Computed values

tetragonal MgZnCdHgSe4 (space group I-4) by PET-OMat-S (machine-learned potential) => vt (polycrystal) 1.818 km s⁻¹, Debye temperature derived from elastic moduli 200.6 K
monoclinic Zr4Ti2O3 (space group C2/m) by SevenNet-0 (machine-learned potential) => vt (polycrystal) 2.862 km s⁻¹, Debye temperature derived from elastic moduli 396.5 K
Sc2Bi3Sb3S12 (space group R3) by SevenNet-l3i5 (machine-learned potential) => vt (polycrystal) 1.625 km s⁻¹, Debye temperature derived from elastic moduli 181.7 K
Cd2Si2AsN3 (space group C2) by PET-OMat-S (machine-learned potential) (remark: doubtful: it relaxed to a cell whose proportions differ from the given one's by over 8%) => vt (polycrystal) 2.863 km s⁻¹, Debye temperature derived from elastic moduli 378.6 K